First-principles data

According to optB86b-vdW, a bilayer of GaSe-type GaInTe2 (Te-In-Ga-Te from the bottom) on GaSe-type GaInTe2 (Te-Ga-In-Te from the bottom) sliding from AbbA BccB to AbbA CaaC stacking (sites lettered from the bottom, anions in capitals) (remark: not checked against measurements) has an in-plane lattice constant held at the single-layer value of 4.192 Å, a change in the electrostatic potential offset (upper vacuum plateau minus lower) of 70.6 mV, a reversible 2D polarisation P⊥ (half the absolute change in perpendicular dipole moment per unit area) of 0.313 pC/m, a C11 component of the monolayer's 2D stiffness tensor of 50.5 N/m and a C12 component of the monolayer's 2D stiffness tensor of 12.1 N/m.